Calculated properties

Task: estimate the evGW0 result for Ba₃Si₂B₆O₁₆ [P1̄, No. 2].
Answer: calculated bandgap energy 9.02 eV

Q: What does r2SCAN give for PbNd₂O₂ [I4/mmm, No. 139]?
A: The heat of formation is -2.68 eV/atom.